First-principles data

Compound	Symmetry	System	Functional	Calculated band gap [eV]
LaCdIn2Al4	P4/mmm	+3% uniaxial strain along [110], other dimensions held	HSE12s	0.00
tetragonal LaV2Si2C	P4/mmm, no. 123	-	PBEsol	0.00